First-principles data

## Si(nPr)Cl3 adsorbed on bare β-Mo2N(001), molecularly adsorbed at 0.69 per nm²
r2SCAN+rVV10 results
remark: the surface is metastable, as it has a lower form; at best metastable, as a reacted form is lower in r2SCAN+rVV10; a bond of the surface opens
deformation energy of the surface: 1.13 eV
deformation energy of the adsorbate: 3.16 eV
interaction energy of the deformed adsorbate and surface: -6.39 eV
nonlocal dispersion term of the adsorption energy: -0.74 eV

## CoCp2 adsorbed on amorphous Si3N4 with 4.3 NH2 and 4.3 NH per nm², molecularly adsorbed at 0.86 per nm²
r2SCAN+rVV10 results
remark: one small patch, and a learned potential made the glass; the surface is metastable, as it has a lower form
deformation energy of the surface: 0.02 eV
deformation energy of the adsorbate: 0.01 eV
interaction energy of the deformed adsorbate and surface: -0.75 eV
nonlocal dispersion term of the adsorption energy: -0.45 eV

## Si(nPr)Cl3 adsorbed on Si(100)-(2×1), with one Cl on each dimer atom, coverage 0.85 per nm², intact
r2SCAN+rVV10 results
deformation energy of the surface: 0.00 eV
deformation energy of the adsorbate: 0.00 eV
interaction energy of the deformed adsorbate and surface: -0.40 eV
nonlocal dispersion term of the adsorption energy: -0.30 eV

## H$_2$Se-adsorbed hydroxylated anatase TiO$_2$ (001) surface, 4.7 terminal OH groups/nm², molecularly adsorbed at 0.78 per nm²
r2SCAN+rVV10 results
remark: the real surface's reconstruction is left out
deformation energy of the surface: 0.05 eV
deformation energy of the adsorbate: 0.00 eV
interaction energy of the deformed adsorbate and surface: -0.48 eV
nonlocal dispersion term of the adsorption energy: -0.12 eV
zero-point energy change on adsorption: 0.06 eV
highest harmonic wavenumber of the adsorbate: 2412 cm-1

## BuSH adsorbed on dried amorphous SiO2, with strained, exposed Si and 1.4 free OH per nm², coverage 0.69 per nm², intact
r2SCAN+rVV10 results
remark: one small patch, and a learned potential made the glass; the surface is metastable, as it has a lower form
deformation energy of the surface: 0.80 eV
deformation energy of the adsorbate: 0.04 eV
interaction energy of the deformed adsorbate and surface: -2.03 eV
nonlocal dispersion term of the adsorption energy: -0.41 eV

## HfCl4 adsorbed on graphite(0001), coverage 0.77 per nm², intact
r2SCAN+rVV10 results
deformation energy of the surface: 0.00 eV
deformation energy of the adsorbate: 0.00 eV
interaction energy of the deformed adsorbate and surface: -0.48 eV
nonlocal dispersion term of the adsorption energy: -0.36 eV
zero-point energy change on adsorption: 0.01 eV
highest harmonic wavenumber of the adsorbate: 397 cm-1

## InMe3 adsorbed on bare Ni(111), coverage 1.20 per nm², intact
r2SCAN+rVV10 results
remark: at best metastable, as a reacted form is lower in r2SCAN+rVV10
deformation energy of the surface: 0.03 eV
deformation energy of the adsorbate: 0.05 eV
interaction energy of the deformed adsorbate and surface: -0.66 eV
nonlocal dispersion term of the adsorption energy: -0.36 eV

## HfF$_4$ on amorphous Al$_2$O$_3$ with 7.2 OH/nm², molecularly adsorbed at 0.90 per nm²
r2SCAN+rVV10 results
remark: one small patch, and a learned potential made the glass; the surface is metastable, as it has a lower form; a bond of the surface opens
deformation energy of the surface: 1.29 eV
deformation energy of the adsorbate: 2.28 eV
interaction energy of the deformed adsorbate and surface: -6.54 eV
nonlocal dispersion term of the adsorption energy: -0.37 eV
zero-point energy change on adsorption: 0.04 eV
highest harmonic wavenumber of the adsorbate: 643 cm-1

## SiF4 adsorbed on bare Cu(111), coverage 1.14 per nm², intact
r2SCAN+rVV10 results
deformation energy of the surface: 0.00 eV
deformation energy of the adsorbate: 0.00 eV
interaction energy of the deformed adsorbate and surface: -0.29 eV
nonlocal dispersion term of the adsorption energy: -0.20 eV
zero-point energy change on adsorption: 0.00 eV
highest harmonic wavenumber of the adsorbate: 1022 cm-1

## thiophene adsorbed on bare monoclinic HfO2(-111), coverage 0.76 per nm², intact
r2SCAN+rVV10 results
deformation energy of the surface: 0.15 eV
deformation energy of the adsorbate: 0.02 eV
interaction energy of the deformed adsorbate and surface: -1.24 eV
nonlocal dispersion term of the adsorption energy: -0.44 eV

## GaMe3 adsorbed on hydroxylated bixbyite In2O3(111), with 3.4 bridging OH per nm², molecularly adsorbed at 0.56 per nm²
r2SCAN+rVV10 results
remark: at best metastable, as a reacted form is lower in r2SCAN+rVV10
deformation energy of the surface: 0.16 eV
deformation energy of the adsorbate: 0.46 eV
interaction energy of the deformed adsorbate and surface: -2.16 eV
nonlocal dispersion term of the adsorption energy: -0.45 eV

## SiH2(NHtBu)2 adsorbed on bare cubic TaN(100), distorted, molecularly adsorbed at 0.65 per nm²
r2SCAN+rVV10 results
remark: the thin slab distorts; the surface is metastable, as it has a lower form
deformation energy of the surface: 0.40 eV
deformation energy of the adsorbate: 2.69 eV
interaction energy of the deformed adsorbate and surface: -6.13 eV
nonlocal dispersion term of the adsorption energy: -1.05 eV

## Si2H6 adsorbed on TiN(111), with a full layer of NH in the places of the next N, coverage 1.08 per nm², intact
r2SCAN+rVV10 results
remark: an idealized termination
deformation energy of the surface: 0.01 eV
deformation energy of the adsorbate: 0.05 eV
interaction energy of the deformed adsorbate and surface: -0.37 eV
nonlocal dispersion term of the adsorption energy: -0.25 eV

## F adatom on clean Ag(111), 0.87/nm² coverage
r2SCAN+rVV10 results
deformation energy of the surface: 0.08 eV
interaction energy of the deformed adsorbate and surface: -3.86 eV
nonlocal dispersion term of the adsorption energy: -0.09 eV
zero-point energy change on adsorption: 0.04 eV
highest harmonic wavenumber of the adsorbate: 313 cm-1

## CHF$_3$/a-InGaZnO$_4$, clean amorphous surface, molecularly adsorbed at 0.86 per nm²
r2SCAN+rVV10 results
remark: one small patch, and a learned potential made the glass
deformation energy of the surface: 0.03 eV
deformation energy of the adsorbate: 0.06 eV
interaction energy of the deformed adsorbate and surface: -0.84 eV
nonlocal dispersion term of the adsorption energy: -0.20 eV
zero-point energy change on adsorption: 0.02 eV
highest harmonic wavenumber of the adsorbate: 3116 cm-1

## Sn(NMe2)4 adsorbed on bare Pt(111), molecularly adsorbed at 0.94 per nm²
r2SCAN+rVV10 results
remark: partly dissociated, with a bond stretched by over 18%
deformation energy of the surface: 0.23 eV
deformation energy of the adsorbate: 2.80 eV
interaction energy of the deformed adsorbate and surface: -7.54 eV
nonlocal dispersion term of the adsorption energy: -1.44 eV

## GaMe3 adsorbed on bare Ru(0001), coverage 0.99 per nm², intact
r2SCAN+rVV10 results
remark: at best metastable, as a reacted form is lower in r2SCAN+rVV10
deformation energy of the surface: 0.23 eV
deformation energy of the adsorbate: 0.69 eV
interaction energy of the deformed adsorbate and surface: -2.80 eV
nonlocal dispersion term of the adsorption energy: -0.67 eV

## NEt3 adsorbed on W(110), with half a layer of O in threefold hollows (2×1), coverage 0.88 per nm², intact
r2SCAN+rVV10 results
deformation energy of the surface: 0.04 eV
deformation energy of the adsorbate: 0.26 eV
interaction energy of the deformed adsorbate and surface: -1.20 eV
nonlocal dispersion term of the adsorption energy: -0.63 eV

## AlMe2(OiPr) adsorbed on bare NiSi(010), in the setting Pnma, whose b is the shortest axis, molecularly adsorbed at 0.44 per nm²
r2SCAN+rVV10 results
remark: the thin slab distorts; the surface is metastable, as it has a lower form; at best metastable, as a reacted form is lower in r2SCAN+rVV10
deformation energy of the surface: 0.32 eV
deformation energy of the adsorbate: 1.51 eV
interaction energy of the deformed adsorbate and surface: -4.56 eV
nonlocal dispersion term of the adsorption energy: -0.64 eV

## Si(nPr)(OMe)3 adsorbed on 4H-SiC(0001), with one OH on each top Si atom, molecularly adsorbed at 0.56 per nm²
r2SCAN+rVV10 results
remark: an idealized termination
deformation energy of the surface: 0.10 eV
deformation energy of the adsorbate: 0.04 eV
interaction energy of the deformed adsorbate and surface: -0.96 eV
nonlocal dispersion term of the adsorption energy: -0.51 eV

## tBuCOOH adsorbed on Si0.5Ge0.5(100)-(2×1), with one H on each dimer atom, molecularly adsorbed at 0.82 per nm²
r2SCAN+rVV10 results
remark: one random arrangement of the alloy; at best metastable, as a reacted form is lower in r2SCAN+rVV10
deformation energy of the surface: 0.01 eV
deformation energy of the adsorbate: 0.02 eV
interaction energy of the deformed adsorbate and surface: -0.44 eV
nonlocal dispersion term of the adsorption energy: -0.28 eV

## AlMe2Cl adsorbed on bare WC(0001), ending in W, coverage 1.14 per nm², intact
r2SCAN+rVV10 results
remark: at best metastable, as a reacted form is lower in r2SCAN+rVV10
deformation energy of the surface: 0.20 eV
deformation energy of the adsorbate: 0.55 eV
interaction energy of the deformed adsorbate and surface: -3.09 eV
nonlocal dispersion term of the adsorption energy: -0.58 eV

## CpH adsorbed on bare Mo(110), molecularly adsorbed at 0.89 per nm²
r2SCAN+rVV10 results
deformation energy of the surface: 0.35 eV
deformation energy of the adsorbate: 2.01 eV
interaction energy of the deformed adsorbate and surface: -5.17 eV
nonlocal dispersion term of the adsorption energy: -0.57 eV

## H$_2$O adsorbed on NH$_2$/NH$_3$-terminated GaN(0001), 3 NH$_2$ and 1 NH$_3$ per 4 top Ga atoms, molecularly adsorbed at 0.95 per nm²
r2SCAN+rVV10 results
remark: the slab has an unscreened polarization field
deformation energy of the surface: 0.08 eV
deformation energy of the adsorbate: 0.02 eV
interaction energy of the deformed adsorbate and surface: -0.47 eV
nonlocal dispersion term of the adsorption energy: -0.08 eV
zero-point energy change on adsorption: 0.07 eV
highest harmonic wavenumber of the adsorbate: 3858 cm-1